DFT results

1. GeSeS (P21/c): DFT (r2SCAN) bulk modulus 12 GPa
2. Au2TeS (Cm): r²SCAN+rVV10 density 9.49 g/cm³, energy above competing phases 24 meV/atom, cohesive energy 3.32 eV/atom, states at Fermi level 0.08 per eV per atom
3. MgZn3Te4 (I-42m), neutral Te vacancy, Te-rich: r²SCAN+rVV10 formation energy 3.52 eV
4. Mg4CdSe5 (Cmc21): r²SCAN+rVV10 volume 26.4 Å³ per atom
5. cation-ordered rock-salt lithium orthoniobate: hybrid DFT (HSE06) magnetic moment 0.00 μB per atom
6. monoclinic YSb3S6 (No. 11), (001)-oriented surface: r²SCAN+rVV10 surface energy 0.27 J/m²
7. tetragonal ErTiSi (No. 129): DFT (r2SCAN) volume 20.1 Å³ per atom
8. hexagonal Zr3C2Bi (No. 194): DFT (r2SCAN) surface energy of the lowest termination of the easiest face 0.15 J/m², work function of the lowest termination of the easiest face 4.31 eV
9. Fe2CoSn3 (Cmmm), (041) surface: DFT (r2SCAN) surface energy 1.05 J/m²
10. olivine-type magnesium thioaluminate: DFT (r2SCAN) formation energy -1.40 eV per atom
11. tetragonal ordered Mg0.75Cd0.25Te (No. 115): DFT (r2SCAN) electronic permittivity by r2SCAN 5.47
12. 6H-SrIrO3, (130)-oriented surface: DFT (r2SCAN) adsorption energy of H by r2SCAN -1.461 eV, adsorption energy of CO by r2SCAN -2.53 eV, adsorption energy of H less that of CO by r2SCAN 1.07 eV
13. orthorhombic lanthanum indate (No. 62), Zn interstitial defect: DFT (r2SCAN) (remark: with the framework broken) binding energy of one added Zn atom -4.45 eV
14. double perovskite strontium aluminum tantalate: r²SCAN+rVV10 shear modulus 123 GPa, Young's modulus 304 GPa
15. tetragonal Ag2MgSnSe4 (No. 121): DFT (r2SCAN) volume 27.4 Å³ per atom
16. tetragonal Sc5SiS4 (No. 87): DFT (r2SCAN) density 3.46 g/cm³, energy above competing phases 2 meV/atom, cohesive energy 5.54 eV/atom, states at Fermi level 0.40 per eV per atom
17. monoclinic Pb2SiSe4 (No. 14): r²SCAN+rVV10 formation energy -0.61 eV per atom
18. triclinic Sr2La8SnSi5O26 (No. 1): hybrid DFT (HSE06) calculated band gap 5.22 eV
19. rutile (titanium dioxide): RPA on RPBE's orbitals, for r²SCAN's lowest face surface energy by the RPA 0.85 J/m²
20. hexagonal Au2Ga2Sb (No. 194): DFT (r2SCAN) density 10.36 g/cm³, energy above competing phases 56 meV/atom, cohesive energy 3.13 eV/atom, states at Fermi level 0.34 per eV per atom
21. bcc iron: DFT (r2SCAN) formation energy 0.00 eV per atom
22. ThNi2Si2 (I4/mmm): DFT (PBEsol) bulk modulus 165 GPa
23. hexagonal Fe3InSn2 (No. 191): DFT (r2SCAN) bulk modulus 98 GPa
24. tetragonal MnNi4 (No. 87): DFT (r2SCAN) largest atomic moment 3.56 μB, magnetisation 1.36 T, size of the spin polarisation at Fermi level 58 %, lead of parallel spins over the best other order 57 meV per magnetic atom; vs measured: Ni0.8Mn0.2 (alloy): ordered moment 0.98 μB (for Mn, 96 K, in 20 kOe field, neutron diffuse scattering), saturation moment per atom 0.43 μB (96 K, at elevated temperature, not extrapolated to 0 K, magnetization)